Calculated properties

At the DFT (r2SCAN) level, Sr₄AgZn (#123) (remark: metallic, and in good metals electrons carry most of the heat) shows a B/G of 1.72, a vl of 2.90 km/s, a transverse sound velocity of 1.66 km/s, a Debye velocity of 1.84 km/s, a Debye temperature θD of 164 K and a κph,min of 0.31 W/(m K).